We ran transition-state theory on optB88-vdW//r2SCAN+rVV10 (no better than guessing on published processes) on the initial uptake of HfI4 after the inhibitor aniline (100 Pa; a layer with a one-molecule gap in each cell wherever it stays) on bare W(110) vs. a-SiO₂ (4.1 OH/nm²) (10 Pa precursor partial pressure) (remark: r2SCAN+rVV10 missed its lab check on sticking probabilities; first steps on ideal surfaces, not a film's selectivity; one patch of a glass that a learned potential made; the reference surface relaxed to a lower form; the slab has a lower form; this approach missed its lab check on selectivity; uptake on W(110) may be too high) and found that its log10[uptake rate on W(110) / uptake rate on SiO₂] at 150 °C is 0.0, its log10[uptake rate on W(110) / uptake rate on SiO₂] at 250 °C is 0.0 and its log10[uptake rate on W(110) / uptake rate on SiO₂] at 350 °C is 0.0.